a dielectric-dependent hybrid with spin–orbit coupling predicts that β-Al0.25Ga1.75O3/β-AlGaO3 on β-AlGaO3(001) (remark: this method failed a lab check: barrier for holes) has a VBO (β-Al0.25Ga1.75O3 − β-AlGaO3) of 0.110 eV.

a dielectric-dependent hybrid with spin–orbit coupling predicts that the KTaO3/SrTixGe1−xO3 (x = 0.25) heterojunction (substrate: SrTiO3(001)) has a VBO (KTaO3 − SrTi0.25Ge0.75O3) of -0.412 eV, a calculated band gap of KTaO3 of 3.854 eV and a calculated band gap of SrTi0.25Ge0.75O3 of 4.123 eV.

HSE06 with spin–orbit coupling predicts that the Al0.3125Ga0.6875As0.1875Sb0.8125/MgS1−xTex (x = 0.5625) heterojunction (substrate: GaSb(110)) has a VBO (Al0.3125Ga0.6875As0.1875Sb0.8125 − MgS0.4375Te0.5625) of 1.622 eV, a calculated band gap of Al0.3125Ga0.6875As0.1875Sb0.8125 of 0.749 eV and a calculated band gap of MgS0.4375Te0.5625 of 2.817 eV.

a dielectric-dependent hybrid with spin–orbit coupling gives the KNbO3/SrxPb1−xHfO3 (x = 0.5) heterojunction (substrate: KTaO3(001)) a VBO (KNbO3 − Sr0.5Pb0.5HfO3) of -0.776 eV, a calculated band gap of KNbO3 of 2.902 eV and a calculated band gap of Sr0.5Pb0.5HfO3 of 3.877 eV.

HSE06 with spin–orbit coupling predicts that the In0.25Al0.6875Ga0.0625N/AlxGa1−xN (x = 0.25) heterojunction (substrate: GaN(10−10)) (remark: this method failed a lab check: barrier for holes) has a VBO (In0.25Al0.6875Ga0.0625N − Al0.25Ga0.75N) of -0.141 eV.

a dielectric-dependent hybrid with spin–orbit coupling gives the NaTaxNb1−xO3 (x = 0.5)/KxNa1−xNbO3 (x = 0.5) heterojunction (substrate: SrTiO3(001)) a VBO (NaTa0.5Nb0.5O3 − K0.5Na0.5NbO3) of -0.227 eV, a calculated band gap of NaTa0.5Nb0.5O3 of 3.915 eV and a calculated band gap of K0.5Na0.5NbO3 of 3.110 eV.

HSE06 with spin–orbit coupling predicts that Si0.09375Ge0.90625/Al0.625Ga0.375As on Ge(110) has a VBO (Si0.09375Ge0.90625 − Al0.625Ga0.375As) of 0.951 eV, a calculated band gap of Si0.09375Ge0.90625 of 0.749 eV and a calculated band gap of Al0.625Ga0.375As of 1.950 eV.

a dielectric-dependent hybrid with spin–orbit coupling gives LaInO3/BaZrO3 on BaZrO3(001) a VBO (LaInO3 − BaZrO3) of 0.288 eV, a calculated band gap of LaInO3 of 4.639 eV and a calculated band gap of BaZrO3 of 5.163 eV.

a dielectric-dependent hybrid with spin–orbit coupling gives the BaSnxTi1−xO3 (x = 0.25)/SrSnxTi1−xO3 (x = 0.75) heterojunction (substrate: BaSn0.25Ti0.75O3(001)) a VBO (BaSn0.25Ti0.75O3 − SrSn0.75Ti0.25O3) of 0.361 eV, a calculated band gap of BaSn0.25Ti0.75O3 of 3.471 eV and a calculated band gap of SrSn0.75Ti0.25O3 of 5.087 eV.

a dielectric-dependent hybrid with spin–orbit coupling predicts that the SrZrxSn1−xO3 (x = 0.25)/BaTiO3 heterojunction (substrate: BaTiO3(001)) has a VBO (SrZr0.25Sn0.75O3 − BaTiO3) of -0.991 eV, a calculated band gap of SrZr0.25Sn0.75O3 of 5.575 eV and a calculated band gap of BaTiO3 of 3.187 eV.

a dielectric-dependent hybrid with spin–orbit coupling predicts that the β-(InxGa1−x)2O3 (x = 0.125)/β-AlInxGa1−xO3 (x = 0.5) heterojunction (substrate: β-In0.25Ga1.75O3(001)) (remark: this method failed a lab check: barrier for holes) has a VBO (β-In0.25Ga1.75O3 − β-AlIn0.5Ga0.5O3) of 0.057 eV.

a dielectric-dependent hybrid with spin–orbit coupling predicts that the β-AlInxGa1−xO3 (x = 0.25)/β-(AlxGa1−x)2O3 (x = 0.125) heterojunction (substrate: β-Al0.25Ga1.75O3(−201)) (remark: this method failed a lab check: barrier for holes) has a VBO (β-AlIn0.25Ga0.75O3 − β-Al0.25Ga1.75O3) of -0.021 eV.

HSE06 with spin–orbit coupling predicts that the AlxGa1−xN (x = 0.1875)/AlxGa1−xN (x = 0.75) heterojunction (substrate: AlN(0001)) (remark: this method failed a lab check: barrier for holes) has a VBO (Al0.1875Ga0.8125N − Al0.75Ga0.25N) of 0.616 eV.

a dielectric-dependent hybrid with spin–orbit coupling gives PbHfO3/Ba0.5Pb0.5SnO3 on PbHfO3(001) a VBO (PbHfO3 − Ba0.5Pb0.5SnO3) of 0.869 eV, a calculated band gap of PbHfO3 of 3.484 eV and a calculated band gap of Ba0.5Pb0.5SnO3 of 3.017 eV.

a dielectric-dependent hybrid with spin–orbit coupling predicts that KTa0.5Nb0.5O3/BiAl0.5Y0.5O3 on SrTiO3(001) has a VBO (KTa0.5Nb0.5O3 − BiAl0.5Y0.5O3) of -0.248 eV, a calculated band gap of KTa0.5Nb0.5O3 of 3.378 eV and a calculated band gap of BiAl0.5Y0.5O3 of 3.463 eV.

HSE06 with spin–orbit coupling predicts that Ge/AlAs0.4375P0.5Sb0.0625 on Ge(110) has a VBO (Ge − AlAs0.4375P0.5Sb0.0625) of 1.258 eV, a calculated band gap of Ge of 0.716 eV and a calculated band gap of AlAs0.4375P0.5Sb0.0625 of 1.853 eV.